According to r2SCAN meta-GGA, MgAl2O4 spinel in No. 227 (+2% uniaxial strain along [110], other dimensions held) has a strain energy of 4.286 meV/atom and an applied uniaxial stress (σ > 0 for tension) of 7.157 GPa. According to DFT-LDA, tetragonal PdO in No. 131 (+1% uniaxial strain along [001]) has a strain energy of 0.697 meV/atom and an applied uniaxial stress (σ > 0 for tension) of 1.982 GPa. At the r2SCAN meta-GGA level, orthorhombic Al3NPAs in No. 44 (-1% biaxial strain in the (001) plane) shows a strain energy of 1.783 meV/atom and a mean in-plane stress (negative in compression) of -1.679 GPa. At the OFR2 level, AgAlO2 in P63/mmc (+3.38% shear strain between [11-20] and [0001]) shows a strain energy of 0.718 meV/atom and a τ of 0.613 GPa.